DFT results

Formula; Symmetry; Case; experiment; Functional; Remark; Calculated band gap [eV]
Cr2InGaO6; Pm; on the lattice of Mo2InGaO6; -; GGA-PBEsol; -; 0.00
SnSi₅; I4̄m2; uniaxial ε_[001] = +3%, ε⊥ = 0; -; revPBE0; -; 1.52
alpha-GeTe; R3m; -1% uniaxial strain along [1-100]; unstrained GeTe (R3m): optical gap = 0.5 eV; r²SCAN; -; 0.47
NiPSe₃; C2/m; under biaxial strain of +2.4% in the (001) plane; unstrained NiPSe3 (C2/m): optical gap = 1.2 eV; rVV10; not the ground state; 0.00
Ga₂Se₅; C2/m; -; -; r2SCAN0; -; 2.66
CaMg₂Al₂N₄; Cm; -; -; r2SCAN+D3(BJ); -; 2.83
MgTiRuIr; F4̄3m; -; -; HSE; -; 0.00
Sr4SeS5; Cm; -; -; HSE; -; 2.71
NaAgAl2S4; I-4; +2% biaxial strain in the (001) plane, other dimensions held; -; HSE; -; 3.42
BaSr₃Sb₂O; I4mm; -; -; v2-sregTM; -; 0.93
AgCuAl2O4; P-6m2; +0.5% biaxial strain in the (0001) plane; -; r2SCAN0; -; 3.35
MgIrAgIn; F4̄3m; -; -; HSE; -; 0.00
Mg₂HgZn₅Se₈; P3m1; uniaxial ε_[112̄0] = +3%, ε⊥ = 0; -; vdW-DF-cx; -; 0.61
ordered MgSe₀.₅Te₀.₅; R3m; -; -; HSE; -; 2.60
Ga5PAs4; I-4m2; +1.6% biaxial strain in the (001) plane, other dimensions held; unstrained GaP0.2As0.8 (alloy, F-43m): band gap = 1.65 eV (300 K, direct, electroreflectance); DFT-LDA; -; 0.20
Hg₂SnSiAs₄; I4̄; under biaxial strain of -1% in the (001) plane; -; SG4; -; 0.00
WNi₃In₂; P4/mmm; -; -; MS0; -; 0.00
HfZr2SiO8; P-42m; on the lattice of HfZr2TiO8; -; RS-DDH; -; 5.83
CaMgZnAl; F4̄3m; 6 GPa; -; HSE; -; 0.00
TiTaAl₆; C2/m; -; -; r²SCAN; -; 0.00
HfSn₂; Cmcm; under biaxial strain of -1.5% in the (001) plane; -; HSE; -; 0.00
BaBi₂Al₂O₇; R32; -; -; GGA-PBEsol; -; 3.33
NbMo2; Cmmm; on the lattice of WMo2; -; DFT-LDA; -; 0.00
Y2SbTe; C2/m; -; -; HSE; -; 0.00
TiMo3Se2Te6; P3m1; +2% uniaxial strain along [1-100]; -; mBEEF; -; 0.00
Zr₄CN₃; Pm; -; -; HISS+SOC; -; 0.00
BaMg2P2; P-3m1; -; -; DFT-LDA; -; 1.01
H-phase Ti₂AlN; -; under uniaxial strain of +1% in the [11̄00] direction; unstrained Ti2AlN (MAX phase, P63/mmc): band gap = 0 eV (a metal, no gap); HSE; -; 0.00
HgZn₃Se₂Te₂; R3m; under uniaxial strain of -1% in the [11̄00] direction; -; HSE; -; 0.43
Rh₂PdAuNi₄Ge₄; I4mm; under biaxial strain of -0.8% in the (001) plane; -; HSE; -; 0.00
Ca3ZnAl3In2; P-62m; -; -; r²SCAN; -; 0.00
TiNbVW; F4̄3m; under biaxial strain of -0.75% in the (001) plane; -; HSE; -; 0.00